{"formula": "Hf6NS", "sg": "P-31c", "xc": "PBEsol", "electronic DOS in a window of about ±0.4 eV centered on the Fermi energy [states/eV per atom]": 0.521}
{"formula": "Cd3S2Te", "sg": "P63mc", "case": "(10-10) surface, 11.1 Å thick", "xc": "HISS", "IP [eV]": 5.82}